Crystal	Symmetry	System	Functional	Remark	Result
amorphous indium gallium zinc oxide with an atomic ratio of In:Ga:Zn = 1:3:2	-	O atom (bonded to 2 In and 2 Zn; 3.45 Å from the defect) at interstitial H (charge -1; as H on metal; nearest metals Ga at 1.5 Å, Zn at 2.5 Å, In at 2.5 Å, Ga at 3.0 Å and Zn at 3.4 Å)	LAK on r2SCAN geometries	such values missed their lab check; a learned potential made the glass; usually not the lowest form at this charge; the sign means little, as η is near 1	¹⁷O quadrupolar coupling constant C_Q -1.90 MHz
organosilicate glass (SiCOH) with one methyl group to three Si (modelled as Si30C10O55H30)	-	one Cl2 molecule, at one cell's bottleneck, centred 1.67 Å from the nearest atom of the undisturbed glass, closest contact Cl to H 2.56 Å	r2SCAN on r2SCAN+rVV10 geometries	not checked against measurements; the glass is a bond-switching model; the top is approximate, as no saddle converged	activation energy of permeability (peak of the lowest-barrier path across the glass, gas-phase reference) 0.21 eV; migration energy Em (deepest site to the peak of the lowest-barrier path across the glass) 0.38 eV
clean Si(100) surface in the p(2×2) buckled-dimer reconstruction	-	etch step CF4(g) → CF3 (on 1 Si) + F (on 1 Si) (CF4 breaking its C-F bond), 1.18 nm^2 surface supercell	r2SCAN+rVV10	not checked against measurements	reactant adsorption energy before reaction (negative means binding) -0.20 eV; ΔE_rxn (separated reactants → product) -3.05 eV
gaseous Ni	-	name: nickel atom	ωB97M-V//ωB97X-D3(BJ)	not checked against measurements	ionization energy (adiabatic) 7.50 eV
gas-phase dissociative ionization e⁻ + IrCp(CO)(SMe2) → IrCp(CO) + Me2S⁺ + 2 e⁻	-	-	B2GP-PLYP-D3(BJ)//ωB97X-D3(BJ)	not checked against measurements; a ground state's spin is unsure	0 K thermochemical limit for the reaction 11.01 eV
bare Cu(111)	-	ordered monolayer of the phosphonic acid C12H27O3P (R-PO(OH)2 → RPO3H* + ½ H2, R = dodecyl), 3.64 molecules per nm², 1 per cell	rev-vdW-DF2	this kind of calculation missed its lab check; such tilts were far too large	chain tilt with respect to the substrate normal 53 °
4H-SiC	-	Ge(Si)-Vac(C), 4H polytype, charge -1, spin 1/2, on the hexagonal site of C and the hexagonal site of Si, about C1 symmetry, nucleus: Si with 4 C at 1.88 to 1.90 Å, 3.09 Å from the atom with the most spin	r2SCAN on HSE06 geometries	the isotropic part lacks core polarization	²⁹Si isotropic hyperfine coupling constant -33.9 MHz; anisotropic ²⁹Si hyperfine constant b (A∥ = a + 2b) -3.23 MHz
Ti5Si3	P63/mcm	antisite disorder, long-range order parameter 0.76, where 1 is ordered and 0 random	GGA-PBEsol	-	density of states at the Fermi level 0.79 states/(eV atom); total energy per atom referenced to the perfect lattice 0.230 eV atom⁻¹
Pca2_1 ZrO2 (101) slab in vacuum (12 cation layers)	-	P ∥ c, F⁻(ads) on the P+ face and substitutional F_O on the P− face, 1 of each per 37 Å² cell	one-shot HSE06 on r2SCAN+rVV10 orbitals and geometries	not checked against measurements; rough, as the bare film leaves this phase	reaction energy per pair of surface charges added to the bare film, consuming HF and releasing H2O (negative = favorable) -3.711 eV
reaction TiBr4* + SiI3* → TiBr3* + SiBrI3* on Si-terminated TiSi(210) (axes b < c < a)	-	-	RPBE//rev-vdW-DF2	an adsorbate has partly split; close to its periodic image, so may depend on the cell's size; a lower path, on which other bonds change too, may exist; a much lower path may exist; no saddle was found on the path	forward barrier on the proposed reaction coordinate, measured from the reactants adsorbed apart from each other 1.67 eV
fivefold site of ScF3(100)	-	reaction Sc(OCH3)* + F* + CH3OH(g) → Sc(OCH3)2* + HF(g) at a top Sc atom (originally bonded to 5 F), 1.62 nm^2 surface supercell	HSE06-D3(BJ)//r2SCAN+rVV10	not checked against measurements	reaction energy of the ligand's uptake 0.57 eV
polar orthorhombic (Pca21) HfO2 with Gd on 6.25% of the cation sites and compensating vacancies on 1.56% of the O sites	-	(111) film at -1% biaxial strain, one quasi-random Hf30Gd2O63 cell, single domain, axis 1 the long one and 3 along the polarization as counted from fluorite	DFT-LDA	not checked against measurements	effective piezoelectric coefficient d33,f of a clamped film along the film normal -2.17 pm/V
baddeleyite-type (P21/c) ZrO2 with 12.5% Ta substitution and 3.12% charge-compensating vacancies, both as a share of cation sites	-	zero pressure, one Zr27Ta4O64 SQS	HSE06 hybrid DFT	not checked against measurements	average high-frequency dielectric constant ε∞ 4.54
Ag	Fm-3m	Pd on Ag's site	RPBE + defect scattering theory	-	residual resistivity increase per at.% of defects, dilute limit 0.416 μΩ cm per at.%
isolated system of one neutral indium atom and one neutral xenon atom	-	ΔE = E_pair − ΣE_atom, lowest electronic state identified	scalar-relativistic Hartree-Fock	not checked against measurements	E_int at R = 0.8 Å 771.6 eV; E_int at R = 0.9 Å 495.1 eV; E_int at R = 1 Å 316.7 eV; E_int at R = 1.1 Å 205.6 eV; E_int at R = 1.2 Å 136.9 eV; E_int at R = 1.3 Å 93.50 eV
(0001)-oriented wurtzite-type Ga0.67Sc0.33N between Ti(0001) electrodes at zero bias	-	single-domain film 8 cation planes thick, less abundant cation ordered in zigzag chains, hexagonal close-packed titanium strained to match the film	PBEsol on r2SCAN+rVV10 geometries	the same calculation in r2SCAN+rVV10 missed its lab check; an electrode reconstructed; an interface reacted; includes any change in the interface's bonding	n-type SBH difference between polarization states (away from minus toward the electrode) -0.55 eV
hexagonal MoTe2	-	S(Te) defect	HSE06 hybrid DFT	-	only thermodynamically stable charge state 0.00 e
InGaZnO4	P2/m	vacancy of In next to a vacancy of O, with its cations ordered, on the In site with 6 O neighbours at a mean 2.19 Å and the O site with 3 In + 1 Zn neighbours at a mean 2.12 Å, net spin 1 μB at charge 0 and 0 μB at charge -1	r2SCAN + one-dimensional multiphonon theory with HSE06 coupling	such values missed their lab check badly, and real capture can be far faster	electron trapping cross-section at 300 K, direct multiphonon mechanism, trap charge 0 before capture 2.6e-18 cm²
gas-phase electron-impact dissociative ionization e + SiFCl2 → SiCl2⁺ + F + 2e	-	-	CCSD(T)//ωB97X-D3(BJ)	not checked against measurements	0 K thermochemical limit for the reaction 14.25 eV
tetragonal TiBaO3	-	Fe(Ti) defect	DD-RSH-CAM	the perfect host is probably unstable at 0 K	dNN(Fe–O) at q = +2 1.89 Å; Δr(Fe) from the lattice site, q = +2 0.33 Å; dNN(Fe–O) at q = +1 1.96 Å; Δr(Fe) from the lattice site, q = +1 0.29 Å; dNN(Fe–O) at q = 0 1.95 Å; Δr(Fe) from the lattice site, q = 0 0.13 Å
gaseous InMe(OMe)2	-	name: dimethoxo(methyl)indium	binary-encounter-Bethe (BEB) theory on Hartree-Fock orbitals with an ωB97M-V threshold	not checked against measurements	total ionisation cross section σ_ion for 10 eV electrons 0.0625 Å²; total ionisation cross section σ_ion for 12 eV electrons 0.440 Å²; total ionisation cross section σ_ion for 15 eV electrons 1.62 Å²; total ionisation cross section σ_ion for 20 eV electrons 4.66 Å²; total ionisation cross section σ_ion for 30 eV electrons 9.39 Å²; total ionisation cross section σ_ion for 50 eV electrons 13.9 Å²
gas-phase reaction [ZnClI]2 → 2 ZnClI	-	-	a collision-limit estimate on ωB97M-V//PBE0-D3(BJ)	not checked against measurements	log10 of the upper-bound first-order rate constant (s⁻¹) in the high-pressure limit at 200 °C 7.5; log10 of the upper-bound first-order rate constant (s⁻¹) in the high-pressure limit at 300 °C 9.2; log10 of the upper-bound first-order rate constant (s⁻¹) in the high-pressure limit at 400 °C 10.4
Zr	P63/mmc	O(i) defect, p(H2O) = p(H2) = 1 bar, assuming no compound formation	PBEsol on rescaled r2SCAN geometries	the same calculation in r2SCAN missed its lab check on heats of solution; beyond the dilute limit, so only a formal value	log₁₀ solubility of O (O/host atomic ratio) at 100 °C 42.8; log₁₀ solubility of O (O/host atomic ratio) at 400 °C 22.8; log₁₀ solubility of O (O/host atomic ratio) at 800 °C 13.7
α-cristobalite SiO2(101) with 4.9 Si-CH3 per nm²	-	reacted O3 (turned into CH3O3 (with CH3 from the slab, on Si)), coverage 0.61 per nm²	r2SCAN on r2SCAN+rVV10 geometries	other products may be lower	change in vacuum level on adsorption (after minus before) -0.09 eV
beta-Si3N4	P63/m	B(Si)-H(i), charge -1, spin 1/2, about C1 symmetry, nucleus: Si with 4 N at 1.73 to 1.76 Å, 2.57 Å from the atom with the most spin	DD-PBE0 on HSE06 geometries	this charge is never the stable one	spin density integrated over the atom's Voronoi cell -0.003 electrons
gas-phase dissociative electron attachment e⁻ + SiCl2(OMe2) → SiCl2⁻ + Me2O	-	-	B2GP-PLYP-D3(BJ)//ωB97X-D3(BJ)	not checked against measurements	0 K thermochemical limit for the reaction -0.48 eV
bare ruthenium (0001) substrate	-	band of the symmetric Ru-F stretch of F bonded to three Ru (one mode per cell) at the reacting site before the step F* + BF2* → BF3 (earlier: BF3 dissociates at its bond to F), supercell cross-section 1.0 nm²	r2SCAN+rVV10	such values missed their lab check in r2SCAN+rVV10	band position (harmonic approximation) 380 1/cm
gaseous ReO2(OH)⁻	-	anion of: hydroxodioxorhenium	ωB97M-V//ωB97X-D3(BJ)	-	ground state multiplicity M 2
a regular Si-Si bond with added H near the interface of Si4O5N2 on Si(001)	-	1.0 Å into the Si from interface 1	TASK	one site in one model; one charge is only metastable; the defect moves or rebonds away from this site; the same calculation in HSE06 missed its lab check	trap energy ET − EV for the 0/-1 transition, referenced to the Si valence band 1.03 eV
the gas-phase ion-pair formation e⁻ + Sn(SiMe3)Cl3 → SnCl3⁻ + SiMe3⁺ + e⁻	-	-	PBE0-D3(BJ)//ωB97X-D3(BJ)	not checked against measurements	0 K thermochemical limit for the reaction 5.30 eV
gaseous Cu(NH2)	-	-	PBE0-D3(BJ)	-	Cu-N bond distance, center to ligand 1.804 Å; intrinsic atomic orbital charge on the central Cu 0.48 e; QTAIM charge on the central Cu 0.42 e
initially bare wurtzite ZnO(10-10), after adsorbing 4.5 HCl per nm²	-	1.34 nm² cell	r2SCAN+rVV10	-	ΔE_vac vs. the unmodified surface (referenced to the potential deep in the slab) 1.16 eV